Simulation summary

formula & symmetry & functional & remark & result & expt. \\
\hline
CeAgF$_5$ & C2/c & r2SCAN & - & computed lowest direct bandgap 0.91 eV & - \\
Cs2Tl3F5 & C2/m & r2SCAN & - & computed lowest direct bandgap 2.89 eV; computed E$_g$ (with SOC) 2.73 eV & - \\
Cs$_3$CuMn$_2$Cl$_9$ & C2/m & HSE06 & - & computed lowest direct bandgap 1.55 eV & - \\
Cu$_2$Cr$_3$TaS$_8$ & Pmna & HSE06 & - & computed lowest direct bandgap 0.74 eV; computed E$_g$ (with SOC) 0.73 eV & - \\
Tl$_2$PaF$_7$ & C2/c & HSE06 & - & computed lowest direct bandgap 4.47 eV; computed E$_g$ (with SOC) 4.29 eV; computed smallest direct gap including spin–orbit coupling (SOC) 4.33 eV & - \\
C2H2F3NO & P212121 & HSE06 & - & computed lowest direct bandgap 6.79 eV; computed E$_g$ (with SOC) 6.77 eV & - \\
Rb$_2$NaErF$_6$ & Fm-3m & HSE06 & 4f levels left out & computed lowest direct bandgap 8.89 eV & - \\
YScBr3 & C2/m & HSE06 & - & computed lowest direct bandgap 1.22 eV; computed E$_g$ (with SOC) 1.05 eV & - \\
BaIn2ZrCl8 & P2/m & r²SCAN+rVV10 & - & computed lowest direct bandgap 2.21 eV & - \\
Ce$_4$N$_2$Te$_2$S & C2/m & HSE06 & - & computed lowest direct bandgap 0.70 eV & - \\
Na2TlVBr6 & P1 & HSE06 & - & computed lowest direct bandgap 2.26 eV; computed E$_g$ (with SOC) 2.12 eV & - \\
Ba$_4$SeCl$_6$ & Imm2 & r²SCAN+rVV10 & - & computed lowest direct bandgap 2.96 eV & - \\
Tl$_2$ScIO$_8$ & Cmmm & HSE06 & - & computed lowest direct bandgap 2.02 eV; computed E$_g$ (with SOC) 1.67 eV; computed smallest direct gap including spin–orbit coupling (SOC) 2.02 eV & - \\
Cu$_5$Cr$_2$O$_{10}$ & P-1 & r²SCAN+U & - & computed lowest direct bandgap 0.57 eV & - \\
CsMgCo$_2$Br$_8$ & P-1 & HSE06 & - & computed lowest direct bandgap 0.33 eV & - \\
Na$_3$Al(SO$_4$)$_3$ & R-3 & HSE06 & - & computed lowest direct bandgap 7.76 eV; computed E$_g$ (with SOC) 7.70 eV & - \\
RaHCl & P4/nmm & HSE06 & - & computed lowest direct bandgap 4.67 eV; computed E$_g$ (with SOC) 4.59 eV; computed smallest direct gap including spin–orbit coupling (SOC) 4.66 eV & - \\
TeOF$_2$ & P2$_1$ & HSE06 & - & computed lowest direct bandgap 5.69 eV; computed E$_g$ (with SOC) 5.54 eV; computed smallest direct gap including spin–orbit coupling (SOC) 5.56 eV & - \\
Ca$_2$SbBr & C2/c & r²SCAN+rVV10 & - & computed lowest direct bandgap 1.29 eV; computed E$_g$ (with SOC) 1.22 eV & - \\
PbRuF$_7$ & P-1 & HSE06 & - & computed lowest direct bandgap 3.08 eV & - \\
Sr3Fe2O5 & Immm & HSE06 & - & computed lowest direct bandgap 2.38 eV & - \\
K3BiP2S8 & P212121 & HSE06 & - & computed lowest direct bandgap 2.85 eV; computed E$_g$ (with SOC) 2.38 eV; computed smallest direct gap including spin–orbit coupling (SOC) 2.38 eV & - \\
BaSrSi$_4$ & Pnma & HSE06 & - & computed lowest direct bandgap 1.38 eV; computed E$_g$ (with SOC) 1.25 eV & - \\
HgTe & Pnma & r²SCAN+rVV10 & - & computed lowest direct bandgap 0.66 eV; computed E$_g$ (with SOC) 0.30 eV & HgTe (F-43m): band gap = 0.0 eV (300 K) \\